Q: What does hybrid DFT (HSE06) give for a (110)-oriented LaYAgZn surface (F-43m) (15.5 Å thin film)?
A: The N(E) within ~0.2 eV of EF is 0.678 states/eV per atom.

Task: estimate the DFT (PBEsol) result for a (010)-oriented manganese carbonate surface (P2/c) (14.3 Å thin film) (remark: not the ground state).
Answer: net magnetization 1.0 μB per atom

Task: estimate the r2SCAN+SOC result for Cd incorporated on the Ag sublattice (next to 6 Ag and 6 Pd) in Pd4Ag5 (I4/mmm) (substitution level 1/15) (remark: doubtful: it includes the strain energy of another functional's geometry).
Answer: substitution energy -0.8 eV

Task: estimate the hybrid DFT (HSE06) result for a (110)-oriented Sc5MnCu4 surface (P4/mmm) (4.5 Å thin film) (remark: doubtful).
Answer: net magnetization 0.3 μB per atom

Q: What does hybrid DFT (HSE06) give for Pb substituting for Hf in HfNb3V2N6 (P3m1) (1 in 4)?
A: The N(E) within ~0.4 eV of EF is 0.221 states/eV per atom.

Q: What does vdW-DF-C09 give for Bi substituting for Te (site 1 of 4) in Zr2TaNbTe8 (P-3m1) (1 in 24)?
A: The N(E) within ~0.4 eV of EF is 0.527 states/eV per atom.

Q: What does bond-order (force field) give for Cd2ZnTe3 (C2)?
A: The Hill-averaged shear modulus GH is 18.88 GPa, the Hill-averaged Young's modulus is 49.17 GPa, the Voigt-Reuss-Hill Poisson ratio ν_VRH is 0.302, the polycrystalline longitudinal sound velocity is 3.366 km/s, the speed of sound (shear waves, polycrystal) is 1.792 km/s and the Debye temperature from elastic constants is 188.4 K.

Task: estimate the DFT (PBEsol) result for a (110)-oriented Pt3Zn2 surface (P4/mmm) (6.0 Å thin film) (remark: doubtful).
Answer: N(E) within ~0.2 eV of EF 0.595 states/eV per atom

Q: What does hybrid DFT (HSE06) give for Hg incorporated on the Sb sublattice in SnSb2Te4 (R-3m) (substitution level 1/8) (remark: doubtful: it includes the strain energy of another functional's geometry)?
A: The substitution energy is 0.3 eV.

Q: What does PET-MAD-S 1.6 (machine-learned potential) give for ordered Ca2IrRhAl0.5Ga0.5 (C2)?
A: The ΔEf is -0.7 eV/atom.

Q: What does DFT (r2SCAN) give for a neutral P-on-As antisite defect (site 4 of 5) in ordered In0.875Ga0.125P0.375As0.625 (P1) (calculated in a cell of 32 atoms)?
A: The mean outward displacement of first-shell atoms from the defect site is -0.061 Å and the maximum host-atom displacement is 0.071 Å.

Task: estimate the BEEF-vdW result for Ba2IrO3 (Immm) (remark: doubtful: it includes the strain energy of another functional's geometry).
Answer: ΔEf -2.0 eV/atom

Q: What does DFT (r2SCAN) give for a neutral S-on-Se antisite defect (site 2 of 5) in a sheet of Hf2TaSSe5 (calculated in a cell of 27 atoms)?
A: The thickness between the outermost atoms is 3.212 Å, the mean outward displacement of first-shell atoms from the defect site is -0.031 Å and the maximum host-atom displacement is 0.061 Å.

Task: estimate the vdW-DF3-opt1 result for a (001)-oriented Mg2Rh surface (Cmcm) (13.4 Å thin film).
Answer: work function 3.6 eV

Task: estimate the rev-vdW-DF2 result for a (10-11)-oriented RhPd4 surface (R-3m) (7.1 Å thin film) (remark: doubtful: the average over energy may be far from the value at the Fermi level itself, and can even change the other way).
Answer: N(E) within ~0.2 eV of EF 1.930 states/eV per atom

Task: estimate the DFT (r2SCAN) result for a neutral Sb-on-In antisite in InGa3Sb4 (Pm) (32-atom cell).
Answer: mean outward displacement of first-shell atoms from the defect site 0.128 Å and maximum host-atom displacement 0.176 Å